- MgPbCdO2ICl (Cm): r2SCAN volume per atom 22 Å^3/atom